Ta₂NbWMo₂ (Cmm2), point defect Hf_Nb, substitution level 1/4 | GGA-PBEsol | N(E) within ~0.4 eV of EF: 0.737 states/eV per atom
BSb (F-43m), (110) surface, 9.3 Å film | PET-MAD-S 1.6 (machine-learned potential) | surface energy: 1.4 J m⁻²
CsI, (001) film, about 8 Å thick | LDA | calculated band-gap energy: 3.9 eV
alpha-Ti₂O₃(0001) slab, 9.3 Å thick film | AM05 | electron work function: 2.5 eV; vs expt.: Ti2O3 (R-3c): work function = 3.9 eV (single crystal, (10-12) face, UHV cleaved)
ScBiGa₂O₆ (R3) | MACE-MPA-0 (machine-learned potential) | volume per atom: 12 A^3/atom
HfSiC₂ (P3m1) | GGA-PBE | a-axis length: 3.325 Å | length of lattice vector c: 11.15 Å | mass per unit volume: 7.176 g/cm^3 | avg. NN distance rNN: 1.996 Å | shortest interatomic distance d_min: 1.892 Å
AuBi₂(111) slab (Fm3̄m), 12.3 Å thick film | MACE-MPA-0 (machine-learned potential) | surface energy: 0.3 J m⁻²
TiSi (Cmmm), (100) surface, 14.5 Å film | BLYP | N(E) within ~0.2 eV of EF: 0.643 states/eV per atom
RuNi(101) slab (P4/mmm), 6.4 Å thick film | BLYP (remark: doubtful: it includes the strain energy of another functional's geometry) | surface energy: 1.6 J m⁻²
Al₃P₂As(100) slab (I4̄m2), 3.9 Å thick film | HSE06@PBE | calculated Eg^dir: 3.008 eV
ordered CuIn₀.₅Al₁.₅(110) slab (Fmm2), 6.5 Å thick film | PBEsol+D3(BJ) (remark: doubtful: it includes the strain energy of another functional's geometry) | surface energy: 1.6 J m⁻²
MgZn₂Si₃N₆ (P31m) | r2SCAN+D3(BJ)-ATM | volume per atom: 10 A^3/atom
Bi₄Sb₄Se₃S₃Te₆ (Pm) | LDA (remark: doubtful: the gap is so narrow that the bands may be inverted) | directional harmonic mean hole mass ⟨1/mh*⟩⁻¹: 0.169 m_0
wurtzite GaAs(101̄0) slab (P6₃mc), 10.5 Å thick film | GGA-PBE | electron affinity χ: 4.0 eV; vs expt.: GaAs (F-43m): electron affinity = 4.07 eV (p-type)
Cd2Zn3Se2Te3 (R3m) | GGA-PBE (remark: doubtful: the gap is so narrow that the bands may be inverted) | electron effective mass: 0.05 m_0
ordered GaSe₀.₅S₀.₅ (P3̄m1) | PBE+D3(BJ) | volume per atom: 23 A^3/atom
MoSeTe (P6₃mc), ultrathin sheet, 1-layer-thick film | LDA | E_form: -0.4 eV atom⁻¹
LaPd2Ge2 (I4/mmm), (100) surface, 6.6 Å film | GGA-PBE | surface energy: 1.2 J m⁻²
FeCo2 (P-3m1), (0001) surface, 18.2 Å film | GGA-PBE | electron work function: 4.8 eV
3R-MoSSe, ultrathin sheet, 1-layer-thick film | r²SCAN (remark: doubtful) | valence band maximum below the vacuum level: 6.2 eV
α-CdSO₄(100) slab (Pmn2₁), 9.8 Å thick film | GGA-PBE (remark: doubtful: it includes the strain energy of another functional's geometry) | surface energy: 0.4 J m⁻²
ordered Cd₀.₅Zn₀.₅Te (P3m1), point defect Al_Zn, substitution level 1/9 | SevenNet-0+D3(BJ) (machine-learned potential) | energy of substitution: 0.0 eV
L12 MnPt₃ (Pm3̄m) | PW91 | total magnetic moment per atom: 1.1 μ_B/atom; vs expt.: saturation moment per atom = 1.03 μB (Cu3Au type, 77 K)
CaPbS₂(112̄0) slab (R3̄m), 4.1 Å thick film | LDA | electron affinity χ: 2.7 eV